Calculated properties

compound & space group & functional & remark & result \\
\hline
single-layer TiS$_3$ on an Y(10$\bar{1}$0) electrode & - & r2SCAN+rVV10 with HSE06 band edges & the sheet didn't stay whole; this method failed a lab check: a barrier's change between two contacts, against spectra & electron barrier height -0.210 eV; hole barrier height 1.32 eV \\
cubic NaCl(100) on top of cubic Cu$_3$NbSe$_4$(100) & - & r2SCAN+rVV10 with HSE06 band edges & - & hole barrier from NaCl into Cu$_3$NbSe$_4$ -2.73 eV; electron barrier from Cu$_3$NbSe$_4$ into NaCl 1.80 eV \\
orthorhombic CaTi$_2$O$_4$(001) on cubic Mo$_3$Ge(100) & - & r2SCAN+rVV10 & - & work of interfacial separation 2.11 J/m^2; shortest nearest-neighbour distance across the interface 2.04 angstrom; contact potential across the interface -1.24 eV \\
InGaAs (43.75% In)/InAlAs (25% In) interface, coherently strained to (001)-oriented In$_{0.25}$Al$_{0.75}$As & - & HSE06 with spin–orbit coupling & - & electron barrier from In$_{0.4375}$Ga$_{0.5625}$As into In$_{0.25}$Al$_{0.75}$As 0.731 eV; hole barrier from In$_{0.4375}$Ga$_{0.5625}$As into In$_{0.25}$Al$_{0.75}$As 0.455 eV; theoretical E$_g$(In$_{0.4375}$Ga$_{0.5625}$As) 0.743 eV; theoretical E$_g$(In$_{0.25}$Al$_{0.75}$As) 1.93 eV \\
Hf$_4$AlC$_3$ & P6$_3$/mmc & DFT (r2SCAN) & - & volume 14.6 Å3/atom \\
Ag(111) bonded to Mo$_2$C(111) & - & r2SCAN+rVV10 & - & work of separation (WoS) 2.37 J/m^2; interfacial work of adhesion (bounded above by 2γ of the metal) 2.37 J/m^2; wetting angle 23.7 °; equilibrium interfacial distance d$_0$ 1.68 angstrom \\
fcc Ag(110)/triclinic In$_4$Sn$_3$O$_{12}$(001) & - & r2SCAN+rVV10 with HSE06 band edges & this method failed a lab check: a barrier's change between two metals on one substrate & electron barrier height -0.192 eV; hole barrier height 2.97 eV \\
tetragonal WSi$_2$(001) on cubic SrS(100) & - & r2SCAN+rVV10 & - & shortest nearest-neighbour distance across the interface 2.35 angstrom; interface dipole 1.81 eV \\
tetragonal Nb$_{21}$S$_8$(100) on rock-salt NdSb(100) & - & r2SCAN+rVV10 & - & work of interfacial separation 1.89 J/m^2; shortest nearest-neighbour distance across the interface 2.74 angstrom; contact potential across the interface 0.0427 eV \\
amorphous BYO3 on 4H-SiC & - & r2SCAN with hybrid band edges & a learned potential made the glass; this method failed a lab check: barrier for electrons & CBO (BYO$_3$ relative to 4H-SiC) 1.45 eV \\
hexagonal Ti(10$\bar{1}$1)/hexagonal CaTa$_4$O$_{11}$(11$\bar{2}$0) & - & r2SCAN+rVV10 with HSE06 band edges & this method failed a lab check: a barrier's change between two metals on one substrate & electron barrier height 0.510 eV; hole barrier height 4.44 eV \\
cubic Ir(111) on hexagonal TaB$_2$(0001) & - & r2SCAN+rVV10 & - & work of interfacial separation 6.49 J/m^2; shortest nearest-neighbour distance across the interface 2.52 angstrom; contact potential across the interface 0.739 eV \\
Hg0.6875Cd0.3125Te/Hg0.375Cd0.625Se0.625Te0.375 on CdTe(110) & - & HSE06 with spin–orbit coupling & - & electron barrier from Hg$_{0.6875}$Cd$_{0.3125}$Te into Hg$_{0.375}$Cd$_{0.625}$Se$_{0.625}$Te$_{0.375}$ -0.198 eV; hole barrier from Hg$_{0.6875}$Cd$_{0.3125}$Te into Hg$_{0.375}$Cd$_{0.625}$Se$_{0.625}$Te$_{0.375}$ 0.349 eV; theoretical E$_g$(Hg$_{0.6875}$Cd$_{0.3125}$Te) 0.107 eV; theoretical E$_g$(Hg$_{0.375}$Cd$_{0.625}$Se$_{0.625}$Te$_{0.375}$) 0.258 eV \\
orthorhombic RuB$_2$(110)/orthorhombic MoO$_3$(100) & - & r2SCAN+rVV10 with HSE06 band edges & this method failed a lab check: a barrier's change between two metals on one substrate & electron barrier height 0.199 eV; hole barrier height 3.00 eV \\
trigonal SnS$_2$(0001) on top of trigonal SrSb$_2$O$_6$(11$\bar{2}$0) & - & r2SCAN+rVV10 with HSE06 band edges & - & hole barrier from SnS$_2$ into SrSb$_2$O$_6$ 1.56 eV; electron barrier from SrSb$_2$O$_6$ into SnS$_2$ -1.01 eV \\
cubic C(100) on tetragonal Zr$_3$GeO$_8$(001) & - & r2SCAN+rVV10 & - & work of interfacial separation 3.06 J/m^2; shortest nearest-neighbour distance across the interface 1.39 angstrom; interface dipole 0.866 eV \\